DFT results

a-InGaZnO (In:Ga:Zn = 2:1:1), O atom (bonded to 3 In and 1 Zn; 3.16 Å from the defect) at an O vacancy (charge 0; the missing O was bonded to 1 Ga and 2 Zn; nearest metals Ga at 1.6 Å, Zn at 1.6 Å, Zn at 2.8 Å, Zn at 3.0 Å and Zn at 3.3 Å); HSE06 on r2SCAN geometries (remark: such values missed their lab check; a learned potential made the glass); electric quadrupole coupling constant C_Q of the O-17 nucleus: 4.25 MHz
amorphous SiO₂ with 4.1 OH per 100 Å² of surface, reaction O-H* + Ru(EtCp)2 → O-Ru(EtCp)* + EtCpH (Ru(EtCp)2 = bis(ethylcyclopentadienyl)ruthenium) at a full inhibitor layer of 2,2,6,6-tetramethyl-3,5-heptanedione (enol) (bound by Hthd + OH* → C11H19O2* + H2O; 1.4 per nm²), lateral cell area 1.45 nm², under 10 Pa of gas; transition-state theory on optB88-vdW//r2SCAN+rVV10 (remark: not checked against measurements; one patch of a glass that a learned potential made; the reference layer relaxed to a lower form; the slab has a lower form; with estimated vibrations); Arrhenius activation energy referenced to the adsorbed state at 250 °C: 3.11 eV; base-10 logarithm of the unimolecular rate constant from the adsorbed state in s⁻¹ at 250 °C: -18.8; log10 of the rate constant of the reverse reaction in s⁻¹ at 250 °C: 6.3; −kB d ln k_des/d(1/T) of the gaseous product at 250 °C: 1.34 eV; log10 of the first-order rate constant for desorption of the gaseous product in s⁻¹ at 250 °C: 4.8; decadic logarithm of the reaction probability per incident molecule at 250 °C: -28.2